[HSE06 on r2SCAN geometries] Si (space group Fd-3m, No. 227), perfect 60° dislocation with an interstitial Ni at its core,, Burgers vector 1/2⟨110⟩, line along ⟨110⟩, glide plane (111), core structure: glide set, with a 5/7 ring and its core atoms paired along the line, one defect per 15.4 Å of line (remark: the same calculation in r2SCAN missed its lab check): segregation energy to the dislocation with E_F at VBM + 0.23 eV, sign chosen so that positive means attraction = 0.40 eV, segregation energy to the dislocation with E_F at VBM + 0.73 eV, sign chosen so that positive means attraction = 0.40 eV
[r²SCAN] SiC (space group F-43m, No. 216), tantalum on the silicon sublattice at the C-core 90° Shockley partial dislocation, Burgers vector 1/6⟨112⟩, line along ⟨110⟩, glide plane (111), core structure: glide set, with the double-period reconstruction, one defect per 12.3 Å of line (remark: this method missed its lab check in Si): dislocation binding energy of the defect with charge +1, positive if attractive = 0.94 eV
[r²SCAN] GaN (space group P63mc, No. 186), Cu replacing Ga at a mixed edge–screw threading dislocation with an a+c Burgers vector, Burgers vector 1/3⟨11-23⟩, line along [0001], glide plane (1-100), lowest core structure found, one defect per 10.4 Å of line (remark: this method missed its lab check in Si; may not be converged with the cell's size; the clean core glided as it trapped holes): segregation energy to the dislocation with E_F at VBM + 0.5 eV, sign chosen so that positive means attraction = 2.33 eV, segregation energy to the dislocation with E_F at VBM + 1.99 eV, sign chosen so that positive means attraction = 2.13 eV
[r²SCAN] ZnO (space group P63mc), Cu on Zn's site at the threading edge (a-type) dislocation, Burgers vector 1/3⟨11-20⟩, line along [0001], glide plane (1-100), core structure: 8 ring, one defect per 10.4 Å of line (remark: this method missed its lab check in Si): segregation energy to the dislocation with E_F at VBM + 0.18 eV, sign chosen so that positive means attraction = 0.87 eV, segregation energy to the dislocation with E_F at VBM + 1.19 eV, sign chosen so that positive means attraction = 0.87 eV